Computed values

rock-salt PbS, (110) facet, 8.3 Å slab by DFT-PBEsol -> VBM depth below vacuum 4.6 eV [expt.: PbS (Fm-3m): ionisation energy = 5 eV (photoemission threshold)]
Y3Ru in Pnma by CHGNet 0.3.0 (machine-learned potential) -> V/N 27 Å^3/atom
wurtzite AlP in P63mc, (10-10) surface, 13.4 Å film by DFT-PBEsol -> electron affinity (EA) 4.0 eV
cubic ZrC, (001) facet, 11.8 Å slab by DFT-PBE -> mean nearest-neighbour distance 2.308 Å, film thickness (nucleus to nucleus) 9.403 Å, shortest interatomic distance d_min 2.250 Å
TiAl2 in Cmmm by DFT-PBEsol -> D(E) averaged from about 0.4 eV below to about 0.4 eV above EF 0.486 states/eV per atom
Mg₃Zn₂CdTe₆ in P31m, No. 157 by DFT-PBEsol -> V/N 32 Å^3/atom
full-Heusler VMn₂Al, indium-on-aluminum substitution (In_Al), 1-in-8 replacement by AM05 (remark: doubtful) -> D(E) averaged from about 0.4 eV below to about 0.4 eV above EF 0.730 states/eV per atom, spin polarization P close to the Fermi level -74.00 %, M_tot per cell 15.91 μ_B, maximum local spin moment 1.386 μ_B
Ba₂SnO₄ in Pbam, No. 55 by DFT-PBE -> formation enthalpy -2.3 eV/atom